DFT results

HSE06 hybrid DFT gives NiAg5 (space group Cmmm) ((001) biaxial strain, ε = +1.5%) a wavenumber of the lowest-lying optical phonon at the Brillouin zone centre (negative if imaginary) of 82.61 1/cm.
PET-OMat-S (machine-learned potential) predicts that LuSi2NbO8 (space group I-4m2) has a bulk elastic modulus of 199 GPa.
B1WC gives MgPb2S3 (space group Immm) a calculated bandgap of 1.25 eV.
r2SCAN meta-GGA gives Sr2CaZn3 (space group P4/mmm) a heat of formation of -0.18 eV per atom.
DFT-LDA gives r-BS (space group R-3m) a heat of formation of -0.52 eV per atom.
DFT (PBEsol) predicts that Cd6S3SeTe2 (space group C2/m) has a heat of formation of -0.41 eV per atom.
evGW0@r2SCAN predicts that InGaCdO4 (space group R3m) has a calculated minimum direct band gap of 2.027 eV.
HSE06+D3(BJ) predicts that YTiBr6 (space group R3) (remark: doubtful: it includes the strain energy of another functional's geometry) has a heat of formation of -1.98 eV per atom.
r2SCAN+D3(BJ) predicts that In2S3 (space group Cm) has an a of 6.676 angstrom, a length of lattice vector b of 3.780 angstrom, a length of lattice vector c of 9.313 angstrom, a crystal density of 4.753 g/cm^3, a mean nearest-neighbour distance of 2.517 angstrom and a S–neighbour distance averaged over the 3 closest atoms of 2.564 angstrom. Experiment gives In2S3 (β, I41/amd) a density of 4.613 g/cm³ (single crystal).
rVV10 predicts that B2ClBr5 (space group Pm) (P = 4 GPa) has a wavenumber of the lowest-lying optical phonon at the Brillouin zone centre (negative if imaginary) of 53.26 1/cm.
r2SCAN+D3(BJ) gives delta-GaSe (space group P6_3mc) (uniaxial strain ∥ [1-100]: +1%) an average transverse strain of -0.223 %.
r2SCAN meta-GGA predicts that In4As2NP (space group Cm) has a wavenumber of the lowest-lying optical phonon at the Brillouin zone centre (negative if imaginary) of 37.09 1/cm.
mBJ predicts that Na2CuTaS4 (space group I-42m) (remark: doubtful) has an electron band mass of 0.87 m_0.
PET-OMat-S (machine-learned potential) gives HgIn4Sb4Se (space group R3m) (in the unit cell of HgIn4As4Se) a wavenumber of the lowest-lying optical phonon at the Brillouin zone centre (negative if imaginary) of -25.34 1/cm.
DFT (PBEsol) predicts that MnPtCu2 (space group I4/mmm) (uniaxial strain ∥ [110]: +3%) has a V/N of 12.9 Å³/atom.
N12 gives Y2PtCu (space group P4/mmm) a heat of formation of -0.65 eV per atom.